Computed values

Formula, Space group, System, Functional, Remark, Result
"Ru(0001), with a quarter layer of O in hcp hollows (2×2)", -, "N atom (bonded to 2 H, and to 2 Ru of the surface) of intact adsorbed NH2, coverage 0.99 per nm²", r2SCAN ΔSCF on r2SCAN+rVV10 geometries, not checked against measurements, "ΔBE(N 1s) vs. N bonded to 3 H in gas-phase NH3, after adding the work function Φ of the adsorbate-free surface -2.42 eV; initial-state component of the N 1s XPS chemical shift with respect to N coordinated by 3 H in gaseous NH3, after addition of the adsorbate-free substrate's work function 2.28 eV; screening contribution ΔE_scr to the N 1s XPS shift from N with 3 H nearest neighbours in NH3 vapour, after adding the surface's pre-adsorption work function -4.70 eV"
pristine Mo(110), -, "N atom (bonded to N and O, and to 2 Mo of the surface) of intact adsorbed N2O, areal coverage of 0.89 per square nanometer", PBEsol ΔSCF on r2SCAN+rVV10 geometries, "not checked against measurements; at best metastable, as a reacted form is lower", "core-level N 1s binding-energy shift (relative to N bonded to N and O in gaseous N2O, after adding the adsorbate-free surface's work function) -7.58 eV"
wurtzite GaN, -, "antimony substituting for gallium, charge +2, atom: N with 1 Sb at 1.99 Å and 3 Ga at 2.01 to 2.02 Å, 2.0 Å from the defect", HSE06 ΔSCF on r2SCAN geometries, such values missed their lab check, ΔEB(N 1s) relative to the perfect crystal 1.70 eV
(101)-oriented α-cristobalite SiO2 with a single-silanol surface concentration of 4.9 × 10¹⁴ cm⁻², -, "N atom (in C7H11HfN; bonded to 2 C and Hf; accepting an H bond from O) of the adsorbed product of the step O-Hf(C5H5)(NMe2)2* + H → O-Hf(C5H5)(NMe2)* + HNMe2 (earlier: HfCp(NMe2)3 binds at O-H and loses NMe2 as HNMe2), areal coverage of 0.61 per square nanometer", r2SCAN ΔSCF on r2SCAN+rVV10 geometries, not checked against measurements; the product may have lower forms, "N 1s core-level shift relative to N bonded to 2 C and one Hf in gas-phase CpHf(NMe2)3 -0.04 eV; initial-state contribution to the N 1s core-level shift relative to N bonded to 2 C and Hf in gas-phase HfCp(NMe2)3 0.49 eV; N 1s XPS shift, final-state part (ref. N bonded to 2 C and 1 Hf in HfCp(NMe2)3 gas) -0.53 eV"
β-Si3N4(0001) with 6.0 NH2 and 6.0 NH per nm², -, "N atom (in ClH7HfN3Si; bonded to 2 H, Si and Hf) of the adsorbed product of the step Hf-N-H* + SiH2Cl2 → Hf-N-SiH2Cl* + HCl (earlier: HfCl4 binds at N-H and loses Cl as HCl, then NH3 replaces the grafted group's Cl with NH2, releasing HCl (three times)), coverage 0.67 per nm²", HSE06 ΔSCF on r2SCAN+rVV10 geometries, not checked against measurements; the product may have lower forms, "N 1s XPS peak shift in binding energy, referenced to N with 3 bonded H neighbours in NH3 vapour -3.51 eV"
clean C54-TiSi2(001), -, "N atom (in C4H10N; bonded to 2 C, and to Si and Ti of the surface) of reacted Ta(NtBu)(NEt2)3 (split into C12H29N3Ta (on Si and Ti) and C4H10N (on Si and Ti)), areal coverage of 0.64 per square nanometer", PBEsol ΔSCF on r2SCAN+rVV10 geometries, "not checked against measurements; the thin slab distorts; the surface is metastable, as it has a lower form; other products may be lower", "core-level N 1s binding-energy shift (relative to N bonded to 2 C and Ta in gaseous Ta(NtBu)(NEt2)3, after adding the adsorbate-free surface's work function) -0.45 eV"
bare RuAl(110) surface, -, "N atom (bonded to 2 C and Si) of intact adsorbed SiH3(NEt2), areal coverage of 1.00 per square nanometer", RPBE ΔSCF on r2SCAN+rVV10 geometries, "not checked against measurements; at best metastable, as a reacted form is lower", "core-level N 1s binding-energy shift (relative to N bonded to 2 C and Si in gaseous SiH3(NEt2), after adding the adsorbate-free surface's work function) -0.71 eV"
Si2N2O, Cmc21, "N on O's site next to N on O's site, charge 0, atom: N with 1 N at 1.57 Å and 2 Si at 1.74 Å, part of the defect", PBEsol ΔSCF on r2SCAN geometries, such values missed their lab check, ΔEB(N 1s) relative to the perfect crystal 0.54 eV
hydroxylated monoclinic HfO2 (-111) facet with 2.3 terminal OH and 2.3 μ-OH groups per nm², -, "N atom (bonded to H, N and C; donating an H bond to O) of intact adsorbed benzotriazole, areal coverage of 0.76 per square nanometer", HSE06 ΔSCF on r2SCAN+rVV10 geometries, not checked against measurements, "core-level N 1s binding-energy shift (relative to N bonded to H, C and N in gaseous benzotriazole) -1.03 eV"
c-BN, -, "vacancy on the boron sublattice, charge -3, atom: N with 3 B at 1.46 Å, 1.7 Å from the defect", HSE06 ΔSCF on r2SCAN geometries, such values missed their lab check, ΔEB(N 1s) relative to the perfect crystal -4.37 eV
amorphous Al2O3 bearing 7.2 fluorine atoms per square nanometer, -, "N atom (bonded to 3 Si, and to Al of the surface) of intact adsorbed trisilylamine, areal coverage of 0.90 per square nanometer", HSE06 ΔSCF on r2SCAN+rVV10 geometries, "not checked against measurements; one small patch, and a learned potential made the glass; the surface is metastable, as it has a lower form", "N 1s XPS peak shift in binding energy, referenced to N with 3 bonded Si neighbours in SiH3(NSi2H6) vapour 1.47 eV"
Si3N4/GaN (polar faces), -, N atom (bonded to 3 Si at 1.71 to 1.84 Å; 5.7 Å into the amorphous Si3N4 from the interface at the Ga face (0001) of GaN) in a stack, HSE06 ΔSCF, atoms' shifts narrowly missed their lab check; one small model of the interface; includes this model's interface dipole, N 1s BE shift (reference: mean peak position inside the GaN) 0.19 eV
surface-hydroxylated anatase TiO2(001) (4.7 OH_t/nm²), -, "N atom (in C6H6N; bonded to H and C, and to Ti of the surface) of the adsorbed product of the step OH* + aniline → NHPh* + H2O, areal coverage of 0.78 per square nanometer", HSE06 ΔSCF on r2SCAN+rVV10 geometries, not checked against measurements; the real surface's full reconstruction is left out; the product may have lower forms, N 1s XPS chemical shift vs. N bonded to 2 H and C in gas-phase aniline (C6H5NH2) -2.24 eV
wurtzite AlN, P63mc, "C on Al's site, charge +1, atom: N with 1 C at 1.59 Å and 3 Al at 2.00 Å, 1.6 Å from the defect", r2SCAN ΔSCF, such values missed their lab check, "ΔEB(N 1s) relative to the perfect crystal 1.55 eV; N 1s BE shift due to initial-state effects, relative to the perfect lattice 1.80 eV; final-state contribution to the N 1s core-level shift relative to the perfect crystal -0.25 eV"
beta-Ga2O3, -, "complex of nitrogen substituting for oxygen and fluorine substituting for oxygen, charge 0, on the O site with 3 Ga at 1.84 to 1.94 Å and the O site with 4 Ga at 1.87 to 2.07 Å, atom: N with 4 Ga at 1.88 to 1.97 Å, part of the defect", HSE06 ΔSCF on r2SCAN geometries, such values missed their lab check, ΔEB(N 1s) relative to N_O (q = -1) 0.77 eV
"Si(100)-p(2×2) (clean, buckled dimers)", -, "N atom (in C9H17HfN2; bonded to 2 C and Hf) of the adsorbed product of the step HfCp(NMe2)3 → Hf(C5H5)(NMe2)2* + NMe2*, areal coverage of 0.85 per square nanometer", PBEsol ΔSCF on r2SCAN+rVV10 geometries, not checked against measurements; the product may have lower forms, N 1s core-level shift relative to N bonded to 2 C and one Hf in gas-phase CpHf(NMe2)3 0.40 eV
Si3N4 on the polar faces of Al0.25Ga0.75N, -, N atom (bonded to 2 Si at 1.70 to 1.72 Å and 1 Al at 1.85 Å; 1.0 Å into the amorphous Si3N4 from the interface at the metal face (0001) of Al0.25Ga0.75N) in a stack, HSE06 ΔSCF, atoms' shifts narrowly missed their lab check; one small model of the interface; includes this model's interface dipole, N 1s BE shift (reference: mean peak position inside the Al0.25Ga0.75N) -0.14 eV